DFT results

a collision-limit estimate on ωB97M(2)//PBE0-D3(BJ) gives the gas-phase reaction AuMe3(CNMe) → AuMe3 + CNMe (CNMe: methyl isocyanide) (remark: not checked against measurements) a log10 k$_{∞}$ (s⁻¹), upper bound, 200 °C of 1.7, a log10 k$_{∞}$ (s⁻¹), upper bound, 300 °C of 4.4 and a log10 k$_{∞}$ (s⁻¹), upper bound, 400 °C of 6.4.
a collision-limit estimate on PBE0-D3(BJ) predicts that the gas-phase reaction VCl3(NHMe) → VCl3 + NHMe (remark: not checked against measurements) has a log10 k$_{∞}$ (s⁻¹), upper bound, 200 °C of -10.6, a log10 k$_{∞}$ (s⁻¹), upper bound, 300 °C of -5.4 and a log10 k$_{∞}$ (s⁻¹), upper bound, 400 °C of -1.8.
a collision-limit estimate on ωB97M(2)//PBE0-D3(BJ) gives the gas-phase reaction Ga(triaz) → Ga + triaz (triaz: 1,3-diisopropyltriazenido) (remark: not checked against measurements) a log10 k$_{∞}$ (s⁻¹), upper bound, 200 °C of -20.8, a log10 k$_{∞}$ (s⁻¹), upper bound, 300 °C of -14.2 and a log10 k$_{∞}$ (s⁻¹), upper bound, 400 °C of -9.6.
a collision-limit estimate on ωB97M(2)//PBE0-D3(BJ) predicts that the gas-phase reaction AuMe3(NCMe) → AuMe3 + MeCN (NCMe: acetonitrile) (remark: not checked against measurements) has a log10 k$_{∞}$ (s⁻¹), upper bound, 200 °C of 7.1, a log10 k$_{∞}$ (s⁻¹), upper bound, 300 °C of 8.9 and a log10 k$_{∞}$ (s⁻¹), upper bound, 400 °C of 10.1.
a collision-limit estimate on PBE0-D3(BJ) predicts that the gas-phase reaction MoEt6 → MoEt5 + Et (remark: not checked against measurements; at the collision or kT/h limit) has a log10 k$_{∞}$ (s⁻¹), upper bound, 200 °C of 13.0 and a log10 k$_{∞}$ (s⁻¹), upper bound, 300 °C of 13.1.
a collision-limit estimate on ωB97M-V//PBE0-D3(BJ) gives the gas-phase reaction LaCl3(PMe3) → LaCl3 + PMe3 (remark: not checked against measurements) a log10 k$_{∞}$ (s⁻¹), upper bound, 200 °C of 5.9, a log10 k$_{∞}$ (s⁻¹), upper bound, 300 °C of 8.1 and a log10 k$_{∞}$ (s⁻¹), upper bound, 400 °C of 9.7.
a collision-limit estimate on r²SCAN-D4//PBE0-D3(BJ) gives the gas-phase reaction GaCl2(NiPr2) → GaCl2 + NiPr2 (remark: not checked against measurements) a log10 k$_{∞}$ (s⁻¹), upper bound, 200 °C of -10.6, a log10 k$_{∞}$ (s⁻¹), upper bound, 300 °C of -5.2 and a log10 k$_{∞}$ (s⁻¹), upper bound, 400 °C of -1.4.
a collision-limit estimate on PBE0-D3(BJ) predicts that the gas-phase reaction TiCl3(NMe2) → TiCl3 + NMe2 (remark: not checked against measurements) has a log10 k$_{∞}$ (s⁻¹), upper bound, 200 °C of -12.8, a log10 k$_{∞}$ (s⁻¹), upper bound, 300 °C of -7.2 and a log10 k$_{∞}$ (s⁻¹), upper bound, 400 °C of -3.4.